When Ga₄Ta₂Zr (No. 139) is calculated with optB88-vdW, the density of states within about 0.2 eV of the Fermi energy is 0.269 states/eV per atom. When MoRbTeO₆ (No. 149) (+1% [0001] uniaxial strain, lateral dimensions fixed) is calculated with DFT (PBEsol), the density of states within about 0.2 eV of the Fermi energy is 0.194 states/eV per atom, the strain-induced change in total energy is 0.175 meV/atom and the uniaxial stress (tension positive) is 0.319 GPa. When InZn2Sn (Fm-3m) is calculated with r2SCAN meta-GGA, the density of states within about 0.2 eV of the Fermi energy is 0.416 states/eV per atom, the intraband plasma frequency ω_p (isotropic average) is 10.56 eV and the ⟨ρλ⟩ (orientational average) is 7.036 10⁻¹⁶ Ω m². We ran DFT-LDA on AuGeAs₂ (No. 12) (+1.5% isotropic strain within the (010) plane) and found that its density of states within about 0.2 eV of the Fermi energy is 0.358 states/eV per atom and its mean carrier speed at the Fermi energy is 8.867 10⁵ m/s. When Ag₂Au₃ (No. 12) is calculated with r2SCAN-L, the density of states within about 0.2 eV of the Fermi energy is 0.258 states/eV per atom. We ran HSE06 hybrid DFT on ThSi2-type YSi2 (I41/amd) and found that its density of states within about 0.2 eV of the Fermi energy is 0.271 states/eV per atom. We ran DFT (PBEsol) on Ni₃Nb₂Mg (No. 123) and found that its density of states within about 0.2 eV of the Fermi energy is 0.697 states/eV per atom. When PtPdSe₂ (No. 47) (at the lattice parameters of PdPtS₂) is calculated with DFT (PBEsol), the density of states within about 0.2 eV of the Fermi energy is 0.066 states/eV per atom. We ran r2SCAN meta-GGA on ZnTi₂La (No. 123) (at the lattice parameters of LaSc₂Zn) (remark: doubtful) and found that its density of states within about 0.2 eV of the Fermi energy is 1.387 states/eV per atom. We ran r2SCAN+rVV10 on Co₂MnVTa₂ (No. 12) (remark: doubtful) and found that its density of states within about 0.2 eV of the Fermi energy is 0.875 states/eV per atom, its spin polarisation of the electronic states near the Fermi level is -5.01 % and its largest local spin magnetic moment μ_spin is 2.260 μ_B. When Pb₂Cu₂ScCa (No. 164) (+1% isotropic strain within the (0001) plane) is calculated with vdW-DF3-opt2, the density of states within about 0.2 eV of the Fermi energy is 0.502 states/eV per atom and the average in-plane stress (tensile positive) is 0.493 GPa. We ran MS-PBEl on FeVSb (No. 194) (uniaxial [1-100] strain of -1.5%) and found that its density of states within about 0.2 eV of the Fermi energy is 0.672 states/eV per atom. We ran DFT (PBEsol) on NbLiS₃ (No. 38) and found that its density of states within about 0.2 eV of the Fermi energy is 0.023 states/eV per atom. We ran r2SCAN meta-GGA on Lu₂B (No. 225) and found that its density of states within about 0.2 eV of the Fermi energy is 0.435 states/eV per atom and its mean carrier speed at the Fermi energy is 4.639 10⁵ m/s. We ran DFT (PBEsol) on Zr₂S (No. 194) (+1.5% [0001] uniaxial strain, lateral dimensions fixed) and found that its density of states within about 0.2 eV of the Fermi energy is 0.478 states/eV per atom, its strain-induced change in total energy is 3.670 meV/atom and its uniaxial stress (tension positive) is 3.828 GPa. When AlTa₂C (No. 160) is calculated with r2SCAN meta-GGA, the density of states within about 0.2 eV of the Fermi energy is 0.304 states/eV per atom, the mean carrier speed at the Fermi energy is 6.111 10⁵ m/s, the intraband plasma frequency ω_p (isotropic average) is 5.073 eV, the unscreened plasma energy in the basal plane is 5.964 eV, the intraband plasma energy for polarisation parallel to the c axis is 2.466 eV and the ⟨ρλ⟩ (orientational average) is 13.80 10⁻¹⁶ Ω m².